DFT results

[HSE06 hybrid DFT] Pu1 Rh3 in Pm-3m: density of states N(E) averaged over approximately EF ± 0.2 eV = 1.594 states/eV per atom, mean carrier speed at the Fermi energy = 2.819 10⁵ m/s
[r2SCAN meta-GGA] Al3 Co1 La3 Si2, (10-10) film, ca. 12 Å thick, in the ordered crystal's own setting, outermost La sites occupied by Sc: vacuum work function = 3.79 eV
[DFT (PBEsol)] Ca4 Ir1 in I4_1/amd: enthalpy of formation = -0.23 eV per atom
[MACE-MPA-0 (machine-learned potential)] Ru4AuAl5 in P4/mmm, (101) surface, 8.9 Å film: γ_surf = 2.36 J/m^2
[r2SCAN meta-GGA] C7 Hf5 Nb1 Ti1 in Cm, neutral V_Hf defect (site 5 of 5), 42-atom supercell, referenced to the pure elements: energy of formation = 9.96 eV
[SevenNet-0 (machine-learned potential)] Zn2SeTe in P3m1, Br substituting for Te (site 4 of 4), 1 in 12: ΔE_sub = -0.47 eV
[PET-MAD-S 1.6+D3(BJ) (machine-learned potential)] Hg4 Mg1 Se5 in I-4m2: Voigt–Reuss–Hill shear modulus = 12.69 GPa, modulus of elasticity (Hill average) = 35.00 GPa, C11 = 70.42 GPa, C12 = 31.44 GPa, C13 = 44.25 GPa, C33 = 55.66 GPa
[DFT-LDA] Hf6PdGa2 in P-62m, (10-10) surface, 6.7 Å film (remark: doubtful: it includes the strain energy of another functional's geometry): γ_surf = 2.39 J/m^2
[WC] Hf2TiCrN4 in I-4m2: density of states N(E) averaged over approximately EF ± 0.2 eV = 0.458 states/eV per atom, near-EF spin polarization = 26.01 %, largest atomic spin magnetic moment = 2.743 μB
[MACE-MPA-0 (machine-learned potential)] Cd1 Hg2 Te3 in P3m1, neutral V_Hg defect (site 1 of 4), 36-atom supercell, referenced to the pure elements: energy of formation = 0.90 eV
[HSE06 hybrid DFT] Na2 S1 Se1 in P6_3mc: enthalpy of formation = -0.91 eV per atom
[DFT (PBEsol)] As1 Ga2 In2 P3 in P1, neutral In_Ga defect (site 4 of 4), 32-atom supercell, referenced to the pure elements: energy of formation = 0.37 eV
[rev-vdW-DF2] HgBr2 in P-3m1, sheet, 2 layers: CBM depth below vacuum = 5.37 eV
[r2SCAN meta-GGA] Al3 Co3 Ta2 in P-4m2, Fe_Co defect (next to 6 Al, 2 Co and 4 Ta), site fraction 1/12 (remark: doubtful: it includes the strain energy of another functional's geometry): ΔE_sub = 0.14 eV
[DFT (PBEsol)] Au1 Ti1 Zn2, (110) film, about 9 Å thick, with cadmium in place of the outermost zinc: mean NN distance = 2.650 Å, out-of-plane distance between the outermost atoms = 8.164 Å, nearest-neighbour distance from a substitution site to the rest of the slab = 2.759 Å
[MS0] Cd3 Hg1 Mg2 O6 in P1: hole eff. mass (directional harmonic avg.) = 0.634 mₑ